TaCp2N adsorbed on N-terminated ε-TaN(10-11) by r2SCAN+rVV10//rev-vdW-DF2 (remark: the same calculation in rev-vdW-DF2 missed its lab check; an adsorbate's ring lies on the surface, and has nearly left its metal) → formation energy w.r.t. Ta(s) + CH₄(g) + NH₃(g) + H₂(g) 8.00 eV
wurtzite gallium(III) nitride (P6₃mc, #186), iron at the gallium position complexed with the nitrogen vacancy, N↑ − N↓ equivalent to 5 μB at q = +1 and 4 μB at q = 0 by HISS (remark: such values missed their lab check) → vertical luminescence energy for conduction-band electron capture, initial defect charge +1 1.86 eV, vertical optical transition energy for electron ionization at q = 0 2.98 eV, vertical emission energy for radiative capture of a hole by the defect in charge state 0 1.08 eV, Franck-Condon photoionization energy for hole release from charge +1 2.20 eV
clean platinum (111) surface, ordered monolayer of the phosphonic acid C6H7O3P (R-PO(OH)2 → RPO3H* + ½ H2, R = phenyl), 4.28 molecules per square nanometre, with 2 in the computational cell by rev-vdW-DF2 (remark: this kind of calculation missed its lab check) → SAM thickness (uncoated surface's top atom to molecules' top atom, H atoms excluded) 7.1 angstrom
diamond-cubic germanium, cobalt on a lattice site, at the measured lattice, charge -2, spin 3/2, about Td symmetry, nucleus: Ge with 4 Ge at 2.44 to 2.45 Å, 6.18 Å from the atom with the most spin, mean of 12 alike by DD-PBE0 on HSE06 geometries → ∫(ρ↑ − ρ↓) dV over the atom's Voronoi cell 0.017 electrons